Simulation summary

Task: estimate the DFT-r2SCAN result for Hf6Ni16Ge7 [Fm-3m].
Answer: reflectivity at 450 nm 48 %, reflectivity at 550 nm 54 %, reflectivity at 633 nm 58 % and reflectivity at 650 nm 58 %

Task: estimate the DFT-r2SCAN result for Li<sub>23</sub>Sr<sub>6</sub> [Fm-3m].
Answer: L* 94, CIELAB red-green coordinate a* 3, b* coordinate in CIELAB colour space 1 and chroma (C*<sub>ab</sub>) 3

Task: estimate the r2SCAN+rVV10 result for Cs<sub>5</sub>CuP<sub>2</sub> [P6<sub>3</sub>/mmc].
Answer: occupation n_5p per Cs atom 5.9, centroid of the occupied Cs 5p PDOS (E<sub>VBM</sub> = 0) -10.31 eV, occupation n_3d per Cu atom 9.8, centroid of the occupied Cu 3d PDOS (E<sub>VBM</sub> = 0) -2.27 eV, occupation n_3p per P atom 4.7 and centroid of the occupied P 3p PDOS (E<sub>VBM</sub> = 0) -1.19 eV

Q: What does DFT-r2SCAN give for Ba<sub>3</sub>SrGa<sub>2</sub> [Pmc2<sub>1</sub>]?
A: The average Bader charge of Ba is 0.94 e, the average Bader charge of Sr is 1.19 e and the average Bader charge of Ga is -2.00 e.

Q: What does r2SCAN+rVV10 give for NbPS6 [I41/acd]?
A: The occupation n_4d per Nb atom is 3.8, the occupation n_3p per P atom is 2.8, the occupation n_3p per S atom is 4.3 and the centroid of the occupied S 3p PDOS (E<sub>VBM</sub> = 0) is -3.10 eV.

Q: What does DFT-r2SCAN give for OsSi2 [Cmce]?
A: The occupation n_5d per Os atom is 7.3, the centroid of the occupied Os 5d PDOS (E<sub>VBM</sub> = 0) is -3.30 eV, the occupation n_3p per Si atom is 2.7 and the centroid of the occupied Si 3p PDOS (E<sub>VBM</sub> = 0) is -4.92 eV.

Q: What does r2SCAN shifted to the HSE06 gap give for CsHSeO<sub>3</sub> [P-1]?
A: The n(589 nm) at 10° from c is 1.65, the refractive index for 589 nm light polarised at an angle of 41° to the a-axis is 1.72 and the index of refraction at 30° to the b-axis for a wavelength of 589 nm is 1.76.

Task: estimate the DFT-r2SCAN result for Sc<sub>4</sub>IrPt<sub>5</sub> [C2/m].
Answer: formation energy from the elements -1.14 eV/atom

Task: estimate the DFT-r2SCAN result for Ag<sub>3</sub>Au<sub>4</sub>Al<sub>2</sub> [C2/m].
Answer: formation energy from the elements -0.17 eV/atom

Q: What does DFT-r2SCAN give for RbLiBeH<sub>4</sub> [P2<sub>1</sub>/m]?
A: The magnitude of C<sub>Q</sub>(Li) is 0.090 MHz, the highest zero-field quadrupole resonance frequency of the Li nuclei is 0.047 MHz, the V<sub>zz</sub>(Be) is -0.193 ×10²¹ V/m², the Be quadrupolar asymmetry parameter η<sub>Q</sub> is 0.94, the magnitude of C<sub>Q</sub>(Be) is 0.247 MHz and the highest zero-field quadrupole resonance frequency of the Be nuclei is 0.141 MHz.

Q: What does DFT-r2SCAN give for BiGaAsO<sub>6</sub> [P-31c]?
A: The V<sub>zz</sub>(Bi) is -9.14 ×10²¹ V/m², the Bi quadrupolar asymmetry parameter η<sub>Q</sub> is 0.00, the magnitude of C<sub>Q</sub>(Bi) is 93.3 MHz, the highest zero-field quadrupole resonance frequency of the Bi nuclei is 15.5 MHz, the V<sub>zz</sub>(Ga) is 3.13 ×10²¹ V/m² and the Ga quadrupolar asymmetry parameter η<sub>Q</sub> is 0.00.

Task: estimate the DFT-r2SCAN result for K<sub>3</sub>BeH<sub>5</sub> [I4/mcm].
Answer: distance between the nearest beryllium and hydrogen atoms 1.46 Å and distance between the nearest potassium and hydrogen atoms 2.66 Å

Q: What does DFT-r2SCAN give for ErCdNpO<sub>6</sub> [P4<sub>2</sub>nm]?
A: The in-plane (ab) hole effective mass is 4.0 mₑ and the hole mass parallel to the c-axis is 4.3 mₑ.

Q: What does DFT-r2SCAN give for ZrAg<sub>4</sub> [I4/m]?
A: The V<sub>zz</sub>(Zr) is -4.71 ×10²¹ V/m², the Zr quadrupolar asymmetry parameter η<sub>Q</sub> is 0.00, the magnitude of C<sub>Q</sub>(Zr) is 20.1 MHz, the highest zero-field quadrupole resonance frequency of the Zr nuclei is 6.02 MHz, the V<sub>zz</sub>(Ag) is -3.39 ×10²¹ V/m² and the Ag quadrupolar asymmetry parameter η<sub>Q</sub> is 0.03.

Task: estimate the DFT-r2SCAN result for Ba<sub>13</sub>Sn<sub>8</sub>Si<sub>6</sub>As<sub>22</sub> [I-42m].
Answer: r2SCAN E<sub>g</sub> w/o SOC 0.95 eV

Task: estimate the DFT-r2SCAN result for CaLa<sub>2</sub>Co<sub>9</sub> [R-3m].
Answer: site-resolved magnetic moment (Ca) -0.14 Bohr magnetons and site-resolved magnetic moment (La) -0.34 Bohr magnetons

Task: estimate the DFT-r2SCAN result for SrNF [C2/m].
Answer: conduction-band density-of-states effective mass 2.5 mₑ, effective conduction band density of states (300 K) 9.9e+19 cm^-3, separation between the lowest conduction band and the next one of the same spin 0.10 eV, hole effective mass 1.8 mₑ, hole density-of-states effective mass 3.1 mₑ and effective density of states for holes at room temperature 1.4e+20 cm^-3

Q: What does DFT-r2SCAN give for Y<sub>3</sub>MgZn<sub>8</sub> [R3m]?
A: The bandwidth of hyperbolic dispersion is 0.00 eV and the mean interband ε″ (800–2500 nm) is 56.

Task: estimate the r2SCAN+rVV10 result for C<sub>32</sub>H<sub>26</sub>N<sub>2</sub> [P-1].
Answer: formation energy from the elements 0.03 eV/atom

Q: What does DFT-r2SCAN give for Y<sub>2</sub>HfZn<sub>6</sub> [P6/mmm]?
A: The average Bader charge of Y is 1.60 e, the average Bader charge of Hf is 1.38 e and the average Bader charge of Zn is -0.76 e.

Q: What does r2SCAN+rVV10 give for TlPdPS<sub>4</sub> [I4/mcm]?
A: The in-plane electron effective mass m*<sub>ab</sub> is 1.2 mₑ and the electron mass parallel to the c-axis is 0.49 mₑ.

Task: estimate the r2SCAN+rVV10 result for NpBrClF [R3m].
Answer: average Bader charge of Np 2.17 e, average Bader charge of Br -0.66 e, average Bader charge of Cl -0.71 e and average Bader charge of F -0.80 e

Q: What does r2SCAN+rVV10 give for Hg2CdGeF6 [C2/m]?
A: The in-plane electron mass is 0.77 mₑ, the conduction-band density-of-states effective mass is 0.94 mₑ, the effective conduction band density of states (300 K) is 2.3e+19 cm^-3, the ΔE to next CB is 2.34 eV, the hole effective mass is 2.9 mₑ and the hole effective mass parallel to the layers is 4.3 mₑ.

Q: What does DFT-r2SCAN give for FeNi<sub>2</sub>Al<sub>4</sub> [R-3m]?
A: The average atomic basin volume of iron from Bader analysis is 16.4 Å3, the average atomic basin volume of nickel from Bader analysis is 23.3 Å3 and the average atomic basin volume of aluminum from Bader analysis is 7.2 Å3.